First-principles data

NO adsorbed on bare Al(111), coverage 0.91 per nm², reacted: split into N (on Al) and O (on Al), 1 N-O bond opened / r2SCAN+rVV10 (remark: this method missed its lab check; other products may be lower) / reactive adsorption energy from the gas (negative if exothermic): -7.28 eV
free-standing Hf$_{0.5}$Zr$_{0.5}$O$_2$ slab (parent phase: polar orthorhombic Pca21, orientation: (101), cation layers: 8), polar axis c, Hf and Zr in alternate planes, at +1.5% biaxial strain, with 1 × (OH⁻ added on the positive face and H⁺ added on the negative face) per 38 Å² cell / HSE06 on r2SCAN+rVV10 geometries (remark: not checked against measurements) / surface energy γ (mean of both faces, relative to the equally strained crystal and free H2O at 0 K): 1.17 J m-2 / energy referenced to zero-strain bulk m-phase (P21/c) and free H$_2$O at 0 K: 428.4 meV per cation / energy of the corresponding bulk at the same strain with respect to unstrained monoclinic (P21/c) bulk: 83.5 meV per cation